* a-SiO<sub>2</sub> with a surface fluorine concentration of 4.1 at./nm², etch step (*O)3SiF + HF(g) + NH3(g) → (*O)2SiF2 + *OH + NH3(g) (HF breaking the Si-O back bond, with NH3 as the proton's relay), cleavage of the 1.64 Å bond of the Si initially coordinated by F at 1.56 Å and O at 1.61, 1.62 and 1.64 Å, cell area 1.45 nm²: HSE06-D3(BJ)//r2SCAN+rVV10 with a CCSD(T) cluster correction (remark: r2SCAN+rVV10 missed its lab check on barriers; one patch of a glass that a learned potential made; one site of one small amorphous model; the surface is metastable, as it has a lower form) activation energy E<sub>a</sub> with respect to the adsorbed reactant state 0.43 eV, transition-state energy relative to the separated reactants -0.65 eV, ΔE‡_rev (adsorbed products → TS) 1.27 eV, largest forward energy span between any two states of the reaction profile, including desorption 0.75 eV